2H-aluminium nitride, iridium replacing aluminum (IrAl), charge -2, spin 1, about C3v symmetry, nucleus: Al with 4 N at 1.82 to 1.91 Å, 3.48 Å from the atom with the most spin, mean of 3 alike | r2SCAN on HSE06 geometries (remark: the isotropic part lacks core polarization) | ²⁷Al isotropic hyperfine coupling constant -2.79 MHz | axial part b of the aluminum-27 hyperfine interaction (A∥ = A_iso + 2b) 0.29 MHz
GaN(0001) surface with OH on three out of every four top Ga atoms and H₂O on the fourth, reaction O-H* + AlMe3 → O-AlMe2* + CH4 (first ligand exchange), 1.05 nm² surface cell | HSE06-D3(BJ)//r2SCAN+rVV10 (remark: r2SCAN+rVV10 missed its lab check on barriers; the polar slab has an unscreened field) | TS energy vs. separated reactants -0.98 eV | reverse reaction barrier relative to the adsorbed product state 2.05 eV
a-In–Ga–Zn–O with cation ratio In:Ga:Zn = 2:3:1, hydroxyl's H at interstitial H (charge -1; with two electrons trapped on metals) | LAK on r2SCAN geometries (remark: such values missed their lab check, which had only other elements; a learned potential made the glass; some sites may ionize in a larger cell; some sites aren't minima in HSE06; some sites include a lasting rearrangement of the glass; most sites are probably less stable than at charge +1) | mean magnitude of the ²H quadrupolar coupling constant C_Q over 34 sites 0.221 MHz | min. absolute ²H QCC (C_Q, 34 sites) 0.110 MHz | upper end of the range of ²H C_Q magnitudes at 34 sites 0.294 MHz | 1σ spread in the magnitude of C_Q(²H) across 34 sites 0.050 MHz | ²H NQCC magnitude abs(C_Q), averaged over the 3 sites where its O is bonded to 2 Ga 0.225 MHz | magnitude of the ²H NQCC C_Q, 6-site average for O–H groups bound through O to 2 In and 1 Ga 0.224 MHz
baddeleyite-type hafnium(IV) oxide, lutetium replacing hafnium complexed with scandium replacing hafnium (LuHf–ScHf), charge -1, spin 1/2, about C1 symmetry, nucleus: Lu with 7 O at 2.14 to 2.33 Å, part of the defect, 2.24 Å from the atom with the most spin | DFT-HSE06 (remark: this charge is never the stable one; the isotropic part lacks core polarization) | ¹⁷⁵Lu isotropic hyperfine coupling constant A_iso -34.7 MHz | anisotropic ¹⁷⁵Lu hyperfine constant b (A∥ = a + 2b) 1.39 MHz
hexagonal molybdenum monophosphide in P6̄m2, hexagonal, niobium interstitial defect (Nbᵢ) | PBEsol on r2SCAN geometries (remark: not checked against measurements; it pushes an atom of Mo off its site) | heat of solution of Nb from bulk niobium 6.79 eV
4H-carborundum, scandium replacing silicon complexed with scandium replacing silicon (ScSi–ScSi), Si_k–Si_k site pair, M(q = -1) = 1 μ_B, M(q = -2) = 0 μ_B | HSE06 + one-dimensional multiphonon theory (remark: the pair isn't bound at some charges; from an extrapolated curve; other routes probably dominate; such values missed their lab check badly, and real capture can be far faster) | hole capture cross-section σp at room temperature via direct multiphonon emission, defect charge q = -2 before capture 6.4e-16 cm² | hole capture cross-section σp at 150 K via direct multiphonon emission, defect charge q = -2 before capture 9.6e-16 cm² | hole capture cross-section σp at 450 K via direct multiphonon emission, defect charge q = -2 before capture 6.7e-16 cm² | direct multiphonon hole capture coefficient at room temperature for the defect in charge state -2 5.9e-09 cm³/s | Ea of the hole-capture cross-section σp(T) around 300 K (initial charge state q = -2) 0.00 eV
amorphous In-Ga-Zn oxide (In:Ga:Zn = 3:1:1), O atom (bonded to 3 In and 1 Ga; to 3 In without the defect; 2.66 Å from the defect) at an O vacancy holding two H (charge +2; as one H on metal and a hydroxyl; the missing O was bonded to 2 In and 1 Ga; nearest metals Ga at 1.7 Å, In at 2.3 Å, In at 2.9 Å, In at 3.3 Å and Zn at 3.4 Å) | HSE06 on r2SCAN geometries (remark: such values missed their lab check; a learned potential made the glass; includes a lasting rearrangement of the glass) | ¹⁷O quadrupolar coupling constant C_Q 1.98 MHz
the reaction Ru(CH2CHCHCH2)(CO)3* → Ru(CH2CHCHCH2)(CO)2* + CO* on Ru(0001) precovered with 10.1 O per nm², 1.59 nm² cell | harmonic transition-state theory on RPBE//rev-vdW-DF2 (remark: a ligand is bound by another atom than usual; the barrier may be too high, as the path starts above the reactants' lowest state; the saddle has no imaginary mode on a rigid slab; may be too fast, as any rise to the separated fragments isn't counted; the reactant is unbound in this method, so this means little) | log10 of the forward rate constant in s⁻¹ at 200 °C 11.5 | log10 of the forward rate constant in s⁻¹ at 300 °C 11.8 | log10 of the forward rate constant in s⁻¹ at 400 °C 12.1
Bi-substituted β-Ga₂O₃ (C2/m, Bi on Ga sites, Bi/(Bi+Ga) = 4.17 at.%, 1.6×10²¹ cm⁻³), neutral dopants periodically arranged on Cs sites with 6-fold oxygen coordination, undoped lattice constants from r2SCAN, SOC omitted | TASK on r2SCAN geometries (remark: not checked against measurements; the conduction band edge is ill-defined) | dopant-induced shift of the lowest CBM sublevel -2.800 eV | spectral weight of the lowest CBM-derived level 19 % | conduction band edge shift ΔEc on doping (second-lowest split level) 0.328 eV | Bloch spectral weight of the next-to-lowest level of the split CB edge 79 %
the aqueous cleavage of the Ge-Si bond of GeH2(OH)-SiH3 (a cluster model of SiGe) by OH⁻ with N(CH3)4⁺, 3 further explicit waters, etchant at 1 mol/L, its parts already together, associative path | ωB97M-V/SMD//B3LYP-D4 (remark: this method missed its lab check; ωB97M-V's barriers for Ge and SiGe are far above those from measured etch rates) | activation free energy at 25 °C (largest rise from the reactants or any earlier minimum) 82.8 kJ mol⁻¹ | log₁₀(k_TST/s⁻¹) per bond (25 °C, [preassociated etchant] = 1 M) -1.7
intermediate of the gas-phase protolysis Pt(CH3)3Cp + HI → Pt(CH3)2CpI + CH4, singlet PES, new H–C bond alongside the initial Pt–C bond, without any other reacting bonds | ωB97M-V//ωB97X-D3(BJ) (remark: not checked against measurements) | ΔH(298 K) relative to separated reactants 84.9 kJ mol⁻¹
Ge(111), with one H on each top Ge atom, reaction Ge-H* + ZnEt2 → Ge-ZnEt* + C2H6 (ligand exchange on a hydrogen-ended surface), 1.25 nm² cell | r2SCAN+rVV10 | length of the newly formed Zn-Ge bond in the product 2.37 Å
otherwise clean GaAs(111)A-(2×2), reaction PH3(g) + Cl* → PH2* + HCl(g) (exchange with a surface group; the molecule's H atom bonds to the surface group's Cl atom, and the rest of the molecule stays on the surface) at a surface Ga atom, H on an adjacent As, 1.66 nm² surface cell | ωB97M-V//r2SCAN+rVV10 (remark: not checked against measurements) | adsorption energy prior to reaction, negative for binding -0.66 eV | ΔE_rxn from the separated reactants to the separated products 1.28 eV | energy of the adsorbed products relative to the separated reactants, before desorption 0.87 eV | desorption energy of the gas-phase product 0.41 eV
amorphous ternary oxide containing gallium and zinc in a mole ratio of 1 to 5, Zn atom (bonded to 5 O; 3.60 Å from the defect) at an O vacancy holding one H (charge +1; as H on metal; the missing O was bonded to 4 Zn; nearest metals Zn at 1.9 Å, Zn at 2.0 Å, Zn at 2.0 Å, Zn at 2.4 Å and Zn at 3.1 Å) | LAK on r2SCAN geometries (remark: such values missed their lab check; a learned potential made the glass) | ⁶⁷Zn NMR quadrupolar coupling parameter C_Q 18.6 MHz
bare Pt(111) surface, ordered monolayer of the phosphonic acid C8H19O3P (R-PO(OH)2 → RPO3* + H2, R = octyl) | optB88-vdW on rev-vdW-DF2 geometries (remark: not checked against measurements; a small difference, which magnifies errors) | reaction energy per additional molecule as coverage goes from 3.75 to 4.28 nm⁻² (negative if favourable) -1.1 eV | reaction energy per additional molecule as coverage goes from 4.28 to 5.00 nm⁻² (negative if favourable) -0.5 eV
corundum (aluminum(III) oxide), lanthanum replacing aluminum complexed with zirconium replacing aluminum (LaAl–ZrAl), charge +2, spin 1/2, about C1 symmetry, nucleus: Al with 6 O at 1.77 to 2.24 Å, 2.24 Å from the atom with the most spin | r2SCAN on HSE06 geometries | ²⁷Al nuclear quadrupole coupling constant (NQCC) -8.02 MHz | integrated spin magnetization in the atom's Voronoi volume -0.005 electrons